Computed values

| formula | symmetry | theory | remark | density of states within about 0.2 eV of the Fermi level [states/eV per atom] | spin polarisation near the Fermi level [%] |
|---|---|---|---|---|---|
| BaMn₂NP | No. 63 | mBEEF | not the ground state | 0.727 | 2.67 |